* aqueous [Ce(C6H6O7)(H2O)5]²⁺ ion, square antiprismatic, singlet, ligand bound by 1 alcohol O and 2 carboxyl O, protonated at carboxyl O ×2; ligand, in any protonation state: citrate: B3LYP-D4/C-PCM with no outer waters d(O–H) of the most positively charged hydrogen 0.978 Å, zero-point energy correction 655.0 kJ/mol, number of atoms coordinated to Ce 8
* [Ti(C6H4O2)(H2O)4]⁺ in aqueous solution, octahedral, doublet, ligand bound by 2 phenolic O; ligand, in any protonation state: catecholate: B3LYP-D4/C-PCM with no outer waters d(O–H) of the most positively charged hydrogen 0.971 Å, zero-point energy correction 486.2 kJ/mol, number of atoms coordinated to Ti 6